First-principles data

La₃FeO₆ (space group Cmc2₁), temperature: 300, mass of: La, mass: 32.0; Boltzmann equation in r2SCAN+U, with La's mass set to 32; mean width of the phonons, as a share of their frequency, at 300 K by the Boltzmann equation in r2SCAN+U, with one element's mass changed: 2.00 %; share of the lattice thermal conductivity that is tunnelling between modes at 300 K by the Boltzmann equation in r2SCAN+U, with one element's mass changed: 15.02 %; share of the heat-carrying phonons' scattering that is by four-phonon collisions at 300 K by the Boltzmann equation in r2SCAN+U, with one element's mass changed: 7.3 %; free path beyond which half of the heat is carried at 300 K by the Boltzmann equation in r2SCAN+U, with one element's mass changed: 25.6 nm
NiMnSb₂O₆ (space group C2/c), temperature: 300, mass of: Sb, mass: 209.0; Boltzmann equation in r2SCAN+U, with Sb's mass set to 209; mean width of the phonons, as a share of their frequency, at 300 K by the Boltzmann equation in r2SCAN+U, with one element's mass changed: 2.00 %; share of the lattice thermal conductivity that is tunnelling between modes at 300 K by the Boltzmann equation in r2SCAN+U, with one element's mass changed: 7.68 %; share of the heat-carrying phonons' scattering that is by four-phonon collisions at 300 K by the Boltzmann equation in r2SCAN+U, with one element's mass changed: 3.9 %; free path beyond which half of the heat is carried at 300 K by the Boltzmann equation in r2SCAN+U, with one element's mass changed: 37.3 nm
Ca₃Cu₂O₅ (space group Immm), temperature: 300, mass of: Ca, mass: 87.6; Boltzmann equation in r2SCAN+U, with Ca's mass set to 87.6; mean width of the phonons, as a share of their frequency, at 300 K by the Boltzmann equation in r2SCAN+U, with one element's mass changed: 3.08 %; share of the lattice thermal conductivity that is tunnelling between modes at 300 K by the Boltzmann equation in r2SCAN+U, with one element's mass changed: 8.57 %; share of the heat-carrying phonons' scattering that is by four-phonon collisions at 300 K by the Boltzmann equation in r2SCAN+U, with one element's mass changed: 10.0 %; free path beyond which half of the heat is carried at 300 K by the Boltzmann equation in r2SCAN+U, with one element's mass changed: 14.8 nm
ZrVCl₆ (space group P3̄1c), temperature: 300, mass of: Zr, mass: 178.5; Boltzmann equation in r2SCAN+U+rVV10, with Zr's mass set to 178.5; mean width of the phonons, as a share of their frequency, at 300 K by the Boltzmann equation in r2SCAN+U, with one element's mass changed: 1.90 %; share of the lattice thermal conductivity that is tunnelling between modes at 300 K by the Boltzmann equation in r2SCAN+U, with one element's mass changed: 6.00 %; share of the heat-carrying phonons' scattering that is by four-phonon collisions at 300 K by the Boltzmann equation in r2SCAN+U, with one element's mass changed: 12.0 %; free path beyond which half of the heat is carried at 300 K by the Boltzmann equation in r2SCAN+U, with one element's mass changed: 18.1 nm
Ca₂VO₃ (space group P3̄m1), temperature: 300, grain: 20, mass of: Ca, mass: 24.3; Boltzmann equation in r2SCAN+U, with Ca's mass set to 24.3; mean width of the phonons, as a share of their frequency, at 300 K by the Boltzmann equation in r2SCAN+U, with one element's mass changed: 0.66 %; share of the lattice thermal conductivity that is tunnelling between modes at 300 K by the Boltzmann equation in r2SCAN+U, with one element's mass changed: 0.79 %; share of the heat-carrying phonons' scattering that is by four-phonon collisions at 300 K by the Boltzmann equation in r2SCAN+U, with one element's mass changed: 9.4 %; free path beyond which half of the heat is carried at 300 K by the Boltzmann equation in r2SCAN+U, with one element's mass changed: 30.2 nm
NdCu₃Fe₄O₁₂ (space group Im3̄), temperature: 300, mass of: Nd, mass: 87.6; Boltzmann equation in r2SCAN+U, with Nd's mass set to 87.6; mean width of the phonons, as a share of their frequency, at 300 K by the Boltzmann equation in r2SCAN+U, with one element's mass changed: 1.40 %; share of the heat-carrying phonons' scattering that is by four-phonon collisions at 300 K by the Boltzmann equation in r2SCAN+U, with one element's mass changed: 4.0 %
CaV₂O₅ (space group Pmmn), temperature: 300, mass of: Ca, mass: 20.0; Boltzmann equation in r2SCAN+U, with Ca's mass set to 20; mean width of the phonons, as a share of their frequency, at 300 K by the Boltzmann equation in r2SCAN+U, with one element's mass changed: 1.63 %; share of the lattice thermal conductivity that is tunnelling between modes at 300 K by the Boltzmann equation in r2SCAN+U, with one element's mass changed: 4.47 %; share of the heat-carrying phonons' scattering that is by four-phonon collisions at 300 K by the Boltzmann equation in r2SCAN+U, with one element's mass changed: 6.9 %; free path beyond which half of the heat is carried at 300 K by the Boltzmann equation in r2SCAN+U, with one element's mass changed: 17.2 nm
MgMo₂O₄ (space group Fd3̄m), temperature: 300, mass of: Mg, mass: 300.0; Boltzmann equation in r2SCAN+U, with Mg's mass set to 300; mean width of the phonons, as a share of their frequency, at 300 K by the Boltzmann equation in r2SCAN+U, with one element's mass changed: 0.74 %; share of the lattice thermal conductivity that is tunnelling between modes at 300 K by the Boltzmann equation in r2SCAN+U, with one element's mass changed: 2.10 %; share of the heat-carrying phonons' scattering that is by four-phonon collisions at 300 K by the Boltzmann equation in r2SCAN+U, with one element's mass changed: 12.1 %; free path beyond which half of the heat is carried at 300 K by the Boltzmann equation in r2SCAN+U, with one element's mass changed: 129.4 nm